Calculated properties

At the r2SCAN+rVV10 with HSE06 band edges level, a substitutional phosphorus impurity at the aluminum site in Al4Sb3As in P-43m (an ordered alloy) (remark: such peaks were too low in GaN) shows an Eem (radiative e⁻ capture, initial charge +1) of 0.56 eV.
At the r2SCAN with HSE06 band edges level, a substitutional nickel impurity at the aluminum site in InAl3P4 in P-43m (an ordered alloy) (remark: such peaks were too low in GaN; this method missed its lab check on levels) shows an Eem (radiative e⁻ capture, initial charge 0) of 1.19 eV.
According to r2SCAN with HSE06 band edges, Pd on B's site in BN in F-43m (remark: such peaks were too low in GaN) has a peak photon energy emitted if hole capture by the -1 charge state is radiative of 3.06 eV.
At the r2SCAN with HSE06 band edges level, a substitutional vanadium impurity at the lithium site in trigonal lithium metaniobate (remark: such peaks were too low in GaN; this method missed its lab check on levels) shows an Eem (radiative e⁻ capture, initial charge +4) of 1.65 eV.